* SrCa3Si4 in Pmm2: r2SCAN meta-GGA modulus of rigidity 38 GPa, Young's modulus E 93 GPa
* Rb2Ag2SnTe4 in Fmm2: r²SCAN+rVV10 modulus of rigidity 13 GPa, Young's modulus E 33 GPa
* CoGa4 in R-3m: r2SCAN meta-GGA modulus of rigidity 45 GPa, Young's modulus E 112 GPa
* ZnIn2SnP4 in I-4: r2SCAN meta-GGA modulus of rigidity 39 GPa, Young's modulus E 98 GPa
* Ba5Co5O14 in P-3m1: r2SCAN meta-GGA modulus of rigidity 57 GPa, Young's modulus E 147 GPa
* TiGeO4 in Cmmm: r2SCAN meta-GGA modulus of rigidity 134 GPa, Young's modulus E 338 GPa
* Rb2Zn5As4 in Cmcm: r²SCAN+rVV10 modulus of rigidity 34 GPa, Young's modulus E 83 GPa
* rock-salt BaO in Fm-3m: r2SCAN meta-GGA modulus of rigidity 37 GPa, Young's modulus E 96 GPa [experiment: shear modulus = 35.37 GPa (rock salt, 298 K, adiabatic, Hill average of single-crystal constants, ultrasonic pulse)]
* YIn2Sn in P4/mmm: DFT (PBEsol) modulus of rigidity 25 GPa, Young's modulus E 67 GPa
* AgZnGaSe3 in Cc: r2SCAN meta-GGA modulus of rigidity 22 GPa, Young's modulus E 58 GPa
* Na2CdS2 in P3m1: r²SCAN+rVV10 modulus of rigidity 18 GPa, Young's modulus E 46 GPa
* ZrVW in Imma: r2SCAN meta-GGA modulus of rigidity 49 GPa, Young's modulus E 136 GPa
* Sr2CuGa in R3m: r2SCAN meta-GGA modulus of rigidity 10 GPa, Young's modulus E 25 GPa
* ScInTe3 in Cmc21: r2SCAN meta-GGA modulus of rigidity 11 GPa, Young's modulus E 28 GPa
* Hf2Pd2Au in I4/mmm: r2SCAN meta-GGA modulus of rigidity 56 GPa, Young's modulus E 152 GPa
* Ag4Bi2O5 in Pnna: r2SCAN meta-GGA modulus of rigidity 18 GPa, Young's modulus E 48 GPa